Compound & Space group & Case & Theory & Remark & Result \\
\hline
MgLaPd2Ga & I-4m2 & Si substituting for Ga, 1 in 5 & hybrid DFT (HSE06) & - & density of electronic states g(E) within roughly 0.4 eV on either side of the Fermi level 0.489 states/eV per atom \\
ordered W$_{0.2}$Mo$_{0.8}$S$_2$ & Cm, No. 8 & sheet, 2 layers & PET-OMat-S+D3(BJ) (machine-learned potential) & - & cleavage energy 0.5 J m-2 \\
GaNiRuV(100) & I$\bar{4}$m2, No. 119 & 5.7 Å film & hybrid DFT (HSE06) & - & workfunction 4.6 eV \\
ordered Cd$_{0.25}$Zn$_{0.75}$Te(11$\bar{2}$0) & R3m, No. 160 & 10.9 Å film & hybrid DFT (HSE06) & - & electron affinity (EA) 3.3 eV \\
Zn$_3$Pd$_2$PtZr$_3$ & P31m, No. 157 & silver atom occupying a palladium lattice site, 1 in 6 & DFT (PBEsol) & - & substitutional energy 1.4 eV \\
CuAgHgSiS4 & I-4 & - & HLE17 & doubtful & m$_h$* (harmonic average over directions) 1.285 m_e \\
rock salt ZnO & - & selenium atom occupying an oxygen lattice site, 1 in 27 & mBEEF & doubtful: it includes the strain energy of another functional's geometry & substitutional energy 4.5 eV \\
Ir$_2$TaTi$_5$ & P$\bar{4}$m2, No. 115 & neutral titanium-site vacancy (site 2 of 2), 32-atom cell, from the pure elements & PET-OMAD-S (machine-learned potential) & - & ΔE$_f$ 2.5 eV \\
Zr$_6$CO$_2$ & - & (10-10) film, about 15 Å thick (on the ordered crystal's own axes), with Se for the outermost O & vdW-DF3-opt2 & - & density of electronic states g(E) within roughly 0.2 eV on either side of the Fermi level 0.868 states/eV per atom \\
K3CrH6 & Fm-3m & neutral Cr interstitial, 40-atom cell, from the pure elements & PET-OMat-S (machine-learned potential) & - & ΔE$_f$ 3.1 eV \\
CrNbB$_8$ & C2/m, No. 12 & - & PET-OMat-S (machine-learned potential) & - & bulk elastic modulus 247 GPa \\
Co$_2$P & P$\bar{6}$2m, No. 189 & nickel atom occupying a cobalt lattice site (4-fold site), 1 in 18 & DFT (r2SCAN) & doubtful & density of electronic states g(E) within roughly 0.4 eV on either side of the Fermi level 0.654 states/eV per atom; near-E$_F$ spin polarization -54.53 %; net μ$_{spin}$ per cell 9.532 μB; largest on-site spin moment 1.328 μB \\
ordered GaAs$_{0.375}$Sb$_{0.625}$ & Amm2, No. 38 & neutral gallium-site vacancy (site 2 of 6), 32-atom cell, from the pure elements & MACE-MPA-0+D3(BJ) (machine-learned potential) & - & ΔE$_f$ 1.5 eV \\
Zn$_3$ZrY$_2$ & P$\bar{3}$m1, No. 164 & - & DFT (r2SCAN) & - & density of electronic states g(E) within roughly 0.4 eV on either side of the Fermi level 0.851 states/eV per atom \\
Ni$_8$Co$_3$Fe & P$\bar{3}$1m, No. 162 & - & DFT (PBEsol) & - & density of electronic states g(E) within roughly 0.4 eV on either side of the Fermi level 1.127 states/eV per atom; near-E$_F$ spin polarization -61.51 %; Voigt–Reuss–Hill shear modulus 108.9 GPa; Hill Young's modulus E$_H$ 282.5 GPa; elastic modulus C$_{11}$ 392.4 GPa; elastic modulus C$_{12}$ 176.1 GPa \\
Ga5Al2P5As2 & Cm & neutral Ga vacancy (site 5 of 5), 28-atom cell, from the pure elements & hybrid DFT (HSE06) & doubtful: it includes the strain energy of another functional's geometry & ΔE$_f$ 5.4 eV \\
L12 FeNi$_3$(311) & - & 5.3 Å film & optPBE-vdW & - & magnetic moment per atom 1.2 μ_B/atom \\
V$_3$Mg$_2$O$_8$ & C2/m, No. 12 & - & DFT (PBEsol) & - & E$_f$ -2.5 eV/atom \\
ZnRh$_2$Ge(110) & Fm$\bar{3}$m, No. 225 & 10.6 Å film & DFT (r2SCAN) & - & specific surface energy 1.2 J m-2 \\
ordered GeS$_{0.375}$Se$_{0.625}$ & Pm, No. 6 & - & hybrid DFT (HSE06) & - & calculated largest gap near E$_F$ 1.463 eV; calculated energy of the lowest unoccupied state relative to the highest occupied state 1.463 eV \\
PtNbSi & Pnma, No. 62 & tantalum atom occupying a niobium lattice site, 1 in 8 & vdW-DF2 & - & density of electronic states g(E) within roughly 0.4 eV on either side of the Fermi level 0.609 states/eV per atom \\
AuScBaTe$_3$(010) & P2$_1$/m, No. 11 & 13.0 Å film & HSEsol & - & calculated band gap 1.6 eV \\
Hg$_7$CdS$_3$Te$_5$ & P1, No. 1 & neutral sulfur-site vacancy (site 2 of 3), 32-atom cell, from the pure elements & TM & doubtful: it includes the strain energy of another functional's geometry & ΔE$_f$ 0.7 eV \\
MoW$_2$Se$_2$Te$_4$ & P$\bar{6}$m2, No. 187 & neutral molybdenum-on-tungsten antisite, 36-atom cell & hybrid DFT (HSE06) & - & calculated largest gap near E$_F$ 0.386 eV; calculated energy of the lowest unoccupied state relative to the highest occupied state 0.386 eV \\
Th$_2$NSbO & - & (100) film, about 10 Å thick, with Zr for the outermost Th & hybrid DFT (HSE06) & - & workfunction 3.5 eV \\
alpha-WNbLiO$_6$(100) & - & 9.4 Å film & hybrid DFT (HSE06) & - & calculated smallest direct gap 4.434 eV \\
Al$_5$RuTi & P4/mmm, No. 123 & - & DFT (r2SCAN) & - & a-axis lattice constant 4.115 Å; unit cell dimension c 6.621 Å \\
InNaSb & P1, No. 1 & tellurium atom occupying an antimony lattice site (8-fold site), 1 in 12 & DFT (LDA) & doubtful: it includes the strain energy of another functional's geometry & substitutional energy -0.4 eV \\
Fe4Ni & R-3m & (10-11) surface, 4.2 Å film & r2SCAN+rVV10 & - & magnetic moment per atom 2.5 μ_B/atom \\
Hf$_3$BSe$_3$(010) & P2$_1$/m, No. 11 & 5.3 Å film & DFT (r2SCAN) & - & specific surface energy 1.7 J m-2 \\
Ag3Te & P63/mmc & (0001) surface, 4.7 Å film & r2SCAN+SOC & - & specific surface energy 0.7 J m-2 \\
Zn$_8$Pd$_4$Y & C2/m, No. 12 & neutral zinc-site vacancy (site 2 of 4), 26-atom cell & HSEsol & - & density of electronic states g(E) within roughly 0.4 eV on either side of the Fermi level 0.366 states/eV per atom \\